Calculated properties

formula  system  theory  remark  result
bare TiN(100) surface  MoCl5 adsorbed on a full inhibitor layer of phenylphosphonic acid (bound by PhPO3H2 → PC6H6O3* + ½ H2; 4.5 per nm²), 1.78 nm² supercell, gas pressure 10 Pa  transition-state theory on r²SCAN+rVV10  not checked against measurements; each molecule is taken to wait as the bound ion; the adsorbed precursor is ionized, so this holds only at about one per cell; with estimated vibrations  log10 of the fractional coverage of physisorbed or chemisorbed intact molecules in equilibrium with the gas at 400 °C, not counting reactions -0.1
bare W(110)  tetrakis(dimethylamido)hafnium adsorbed on a full inhibitor layer of phenol (bound by phenol → C6H5O* + ½ H2; 2.7 per nm²), 1.48 nm² cell, gas at 10 Pa  transition-state theory on r²SCAN+rVV10  not checked against measurements; with estimated vibrations  log10 of the fractional coverage of physisorbed or chemisorbed intact molecules in equilibrium with the gas at 250 °C, not counting reactions -6.2